According to ωB97X-D3(BJ), the gas-phase transition state leading from Co(CO)3 and N2H4 to the oxidative-addition product Co(NH2)2(CO)3 (doublet reaction channel) has a d(N–N) of the breaking bond of 1.85 Å, a MBO of the breaking N–N bond of 0.64 and a d(Co–N) of the forming bond of 1.97 Å. According to ωB97X-D3(BJ), gaseous N2O⁺ (doublet, cation of: nitrous oxide) has a separation between the nitrogen atoms of 1.129 Å, a bond length r(N-O) of 1.188 Å and a N-N-O angle of 180 degrees. At the r²SCAN level, a pair of N atoms occupying interstitial sites in CuAl2 in I4/mcm (structure: θ phase, supercell size: 96 sites) shows a N–N separation in the most stable configuration found of 4.94 Å. At the r²SCAN level, a pair of N atoms occupying interstitial sites in Ru in P6_3/mmc (periodic simulation cell of 96 sites) shows a N–N separation in the most stable configuration found of 4.31 Å. According to ωB97X-D3(BJ), the gas-phase oxidative addition Ir(acac)(CO) + N2H4 → Ir(acac)(NH2)2(CO) (acac: acetylacetonate) has a d(N–N) of the cleaved bond in the product of 3.46 Å, a product Mayer bond order (MBO) for the broken N–N bond of 0.07, a Ir-N distance (shorter new bond in the product) of 1.91 Å, a Ir-N Mayer bond order (shorter new bond in the product) of 1.20, a Ir-N distance (longer new bond in the product) of 2.01 Å and a Ir-N Mayer bond order (longer new bond in the product) of 0.93. According to ωB97X-D3(BJ), the Ru(CO)3···N2H4 precursor complex on the gas-phase oxidative-addition pathway to Ru(NH2)2(CO)3 (S = 0) has a length of the nitrogen–nitrogen bond that breaks during the reaction of 1.43 Å, a Mayer bond order of the breaking N–N bond of 1.07, a Ru–N bond length (shorter bond formed by the reaction) of 2.20 Å, a Ru-N Mayer index, shorter of the reaction's new bonds of 0.33, a r(Ru–N) for the longer of the bonds formed in the reaction of 3.07 Å and a Mayer bond order of the longer Ru-N bond formed in the reaction of 0.00. At the ωB97X-D3(BJ) level, the transition state of the gas-phase oxidative addition Ir(acac)(CO) + N2H4 → Ir(acac)(NH2)2(CO) (singlet path; acac: acetylacetonate) (remark: spin-contaminated) shows a d(N–N) of the breaking bond of 1.93 Å, a MBO of the breaking N–N bond of 0.56, a Ir-N distance (shorter forming bond) of 1.99 Å, a Ir-N Mayer bond order (shorter forming bond) of 0.85, a Ir-N distance (longer forming bond) of 2.41 Å and a Ir-N Mayer bond order (longer forming bond) of 0.40. According to ωB97X-D3(BJ), the homogeneous gas reaction in which Ru(CO)3 oxidatively adds N2H4 to afford Ru(NH2)2(CO)3 has a d(N–N) of the cleaved bond in the product of 2.68 Å, a product Mayer bond order (MBO) for the broken N–N bond of 0.00, a Ru-N distance in the product (new bond) of 1.98 Å, a BO_Mayer(Ru–N) of the new bond in the product of 0.93 and a charge on the ruthenium centre in the product by Hirshfeld partitioning of 0.42 e. According to ωB97X-D3(BJ), gaseous N2O (name: nitrous oxide) has a separation between the nitrogen atoms of 1.116 Å, a bond length r(N-O) of 1.181 Å and a N-N-O angle of 180 degrees. According to PBE0-D3(BJ), gaseous N2 has a N-N distance of 1.09 Å. According to ωB97X-D3(BJ), the gas-phase oxidative addition Ir(acac)(CO)2 + N2H4 → Ir(acac)(NH2)2(CO)2 (acac: acetylacetonate) has a d(N–N) of the cleaved bond in the product of 2.92 Å, a product Mayer bond order (MBO) for the broken N–N bond of 0.00, a Ir-N distance (shorter new bond in the product) of 2.02 Å, a Ir-N Mayer bond order (shorter new bond in the product) of 0.88, a Ir-N distance (longer new bond in the product) of 2.04 Å and a Ir-N Mayer bond order (longer new bond in the product) of 0.98. At the ωB97X-D3(BJ) level, the RhCl(PF3)2···N2H4 precursor complex on the gas-phase oxidative-addition pathway to Rh(NH2)2Cl(PF3)2 (S = 0) shows a length of the nitrogen–nitrogen bond that breaks during the reaction of 1.44 Å, a Mayer bond order of the breaking N–N bond of 1.08, a Rh–N bond length (shorter bond formed by the reaction) of 2.15 Å, a Rh-N Mayer index, shorter of the reaction's new bonds of 0.45, a r(Rh–N) for the longer of the bonds formed in the reaction of 2.97 Å and a Mayer bond order of the longer Rh-N bond formed in the reaction of 0.04.